Computed values

Crystal; System; Functional; Remark; Thermochemical threshold Eth(0 K) [eV]
gas-phase dissociative electron attachment e⁻ + Ta(NtBu)Br → Ta(NtBu) + Br⁻; -; ωB97M-V//ωB97X-D3(BJ); "not checked against measurements; a ground state's spin is unsure; spin-contaminated"; 0.56
process SbH₂Cl(g) + e⁻ → SbH₂(g) + Cl⁺(g) + 2e⁻; -; B2GP-PLYP-D3(BJ)//ωB97X-D3(BJ); not checked against measurements; 16.05
gas-phase dissociative electron attachment e⁻ + SeMe(SiH3) → SeMe⁻ + SiH3; -; B2GP-PLYP-D3(BJ)//ωB97X-D3(BJ); not checked against measurements; 1.45
the gas-phase dissociative electron attachment e⁻ + RhCl(CO)2 → Rh(CO)2⁻ + Cl; -; ωB97M-V//ωB97X-D3(BJ); not checked against measurements; 1.86
the gas-phase dissociative ionization e⁻ + AlCl2(SMe) → AlCl2 + SMe⁺ + 2 e⁻; -; PBE0-D3(BJ)//ωB97X-D3(BJ); not checked against measurements; 12.76
electron-impact fragmentation of VO(OH) gas into the positive ion VO⁺ and the negative ion OH⁻; -; B2GP-PLYP-D3(BJ)//ωB97X-D3(BJ); not checked against measurements; 9.95
the gas-phase dissociative ionization e⁻ + SH(OMe) → SH⁺ + OCH3 + 2 e⁻; -; CCSD(T)//ωB97X-D3(BJ); not checked against measurements; 12.88
the gas-phase dissociative electron attachment e⁻ + In(OH) → In + OH⁻; -; ωB97M-V//ωB97X-D3(BJ); not checked against measurements; 2.29
the gas-phase dissociative ionization e⁻ + Nb(NtBu)(OH)2 → Nb(OH)2 + NtBu⁺ (rearranged) + 2 e⁻; -; ωB97M-V//ωB97X-D3(BJ); not checked against measurements; 11.09
process C₂F₅Cl(g) + e⁻ → C₂F₅(g) + Cl⁺(g) + 2e⁻; parent molecule: chloropentafluoroethane; r2SCAN-D4//ωB97X-D3(BJ); -; 16.52
the gas-phase dissociative electron attachment e⁻ + GaBr3(PMe3) → GaBr2(PMe3)⁻ + Br; -; PBE0-D3(BJ)//ωB97X-D3(BJ); not checked against measurements; 1.63
gas-phase dissociative electron attachment e⁻ + GaHMe → GaMe + H⁻; -; CCSD(T)//ωB97X-D3(BJ); not checked against measurements; 0.83
the gas-phase dissociative ionization e⁻ + SiH2FI → SiH2I + F⁺ + 2 e⁻; -; B2GP-PLYP-D3(BJ)//ωB97X-D3(BJ); not checked against measurements; 23.72
gas-phase dissociative electron attachment e⁻ + Hacac → acac + H⁻; parent molecule: acetylacetone (enol), acac: the neutral radical of the acetylacetonato ligand; r2SCAN-D4//ωB97X-D3(BJ); not checked against measurements; 3.29
dissociative electron attachment to gas-phase ZrF₂(OH) forming OH⁻ and ZrF₂; -; B2GP-PLYP-D3(BJ)//ωB97X-D3(BJ); "not checked against measurements; a ground state's spin is unsure"; 4.05
the gas-phase dissociative ionization e⁻ + CH2ClCH2Cl → CH2ClCHCl + H⁺ + 2 e⁻; parent molecule: 1,2-dichloroethane; B2GP-PLYP-D3(BJ)//ωB97X-D3(BJ); this method's mean absolute error is over its lab check's limit; 17.61
reaction C₄H₂(g) + e⁻ → CHCCC⁺(g) + H⁻(g) + e⁻; parent molecule: butadiyne; B2GP-PLYP-D3(BJ)//ωB97X-D3(BJ); "not checked against measurements; spin-contaminated"; 15.29
gas-phase dissociative ionization e⁻ + Al(allyl)3 → Al(allyl)2⁺ + allyl + 2 e⁻; -; r2SCAN-D4//ωB97X-D3(BJ); not checked against measurements; 8.26
gas-phase dissociative electron attachment e⁻ + SiCl2(OiPr) → SiCl(OiPr)⁻ + Cl; -; ωB97M-V//ωB97X-D3(BJ); not checked against measurements; 2.24
gas-phase dissociative ionization e⁻ + GaCl3(NHMe2) → GaCl2(NHMe2) + Cl⁺ + 2 e⁻; -; ωB97M-V//ωB97X-D3(BJ); not checked against measurements; 17.53
the gas-phase dissociative ionization e⁻ + Fe(NO)2 → Fe(NO) + NO⁺ + 2 e⁻; -; PBE0-D3(BJ)//ωB97X-D3(BJ); "not checked against measurements; a ground state's spin is unsure"; 12.02
the gas-phase dissociative electron attachment e⁻ + Mo(tBu)Cl5 → MoCl5⁻ + tBu; -; B2GP-PLYP-D3(BJ)//ωB97X-D3(BJ); "not checked against measurements; the neutral has a lower form"; -3.48
gas-phase DEA pathway of SeO(OH)₂ with SeO(OH)⁻ as the ionic fragment and OH as the neutral fragment; -; CCSD(T)//ωB97X-D3(BJ); not checked against measurements; 1.45
gas-phase dissociative electron attachment e⁻ + AlCl2(Me-amd) → AlCl2 + Me-amd⁻; Me-amd: N,N'-dimethylacetamidinato; B2GP-PLYP-D3(BJ)//ωB97X-D3(BJ); not checked against measurements; 3.67